Calculated properties

crystal & space group & method & result \\
\hline
tetragonal La$_2$Pt$_3$GaSi$_4$ & P$\bar{4}$m2 & r²SCAN & d$_{NN}$(Pt–Si) 2.44 Å; d$_{NN}$(Ga–Si) 2.55 Å; d$_{NN}$(La–Si) 3.25 Å \\
orthorhombic Pt$_3$Cu$_5$ & Cmmm & r²SCAN & d$_{NN}$(Pt–Cu) 2.57 Å; Cu–Cu nearest-neighbor distance 2.62 Å \\
RbNaHfF6 & P-31c & r²SCAN & d$_{NN}$(Hf–F) 2.01 Å; d$_{NN}$(Na–F) 2.29 Å; d$_{NN}$(Rb–F) 2.84 Å \\
tetragonal LaCo$_4$Sn$_6$ & I$\bar{4}$2m & r²SCAN & d$_{NN}$(Co–Sn) 2.51 Å; d$_{NN}$(La–Co) 3.26 Å \\
tetragonal Ti$_3$Co$_2$Ag & P4/mmm & r²SCAN & d$_{NN}$(Ti–Co) 2.55 Å; d$_{NN}$(Ti–Ag) 2.92 Å \\
Sn2Ge4Te7 & R-3m & r2SCAN+rVV10 & d$_{NN}$(Ge–Te) 2.79 Å; d$_{NN}$(Sn–Te) 2.99 Å \\
monoclinic Pt$_8$CuGa$_2$ & C2/m & r²SCAN & d$_{NN}$(Pt–Ga) 2.52 Å; d$_{NN}$(Pt–Cu) 2.61 Å \\
hexagonal GeSi & P$\bar{6}$m2 & r²SCAN & Si–Si nearest-neighbor distance 2.37 Å; d$_{NN}$(Ge–Si) 2.40 Å \\
ScAg5Zn6 & Immm & r²SCAN & d$_{NN}$(Ag–Zn) 2.69 Å; d$_{NN}$(Sc–Zn) 2.84 Å \\
orthorhombic RbLiAg$_2$Cl$_4$ & I222 & r2SCAN+rVV10 & d$_{NN}$(Li–Cl) 2.35 Å; d$_{NN}$(Ag–Cl) 2.47 Å; d$_{NN}$(Rb–Cl) 3.25 Å \\
triclinic Na$_4$MgNi$_4$O$_{10}$ & P1 & r2SCAN+U & d$_{NN}$(Ni–O) 1.84 Å; d$_{NN}$(Mg–O) 2.03 Å; d$_{NN}$(Na–O) 2.26 Å \\
Sr2NpS4 & Pbam & r2SCAN+rVV10 & d$_{NN}$(Np–S) 2.64 Å; d$_{NN}$(Sr–S) 2.96 Å \\
monoclinic Tl$_2$AgNpS$_4$ & P2/m & r²SCAN & d$_{NN}$(Np–S) 2.55 Å; d$_{NN}$(Ag–S) 2.66 Å; d$_{NN}$(Tl–S) 3.09 Å \\
orthorhombic Ba$_3$ZnP$_3$ & Cmce & r2SCAN+rVV10 & d$_{NN}$(Zn–P) 2.45 Å; d$_{NN}$(Ba–Zn) 3.18 Å; d$_{NN}$(Ba–P) 3.20 Å \\
triclinic La$_3$OsO$_8$ & P$\bar{1}$ & r²SCAN & d$_{NN}$(Os–O) 1.79 Å; d$_{NN}$(La–O) 2.34 Å \\
MgTi2Co3 & P4/mmm & r²SCAN & d$_{NN}$(Ti–Co) 2.47 Å; d$_{NN}$(Mg–Co) 2.73 Å \\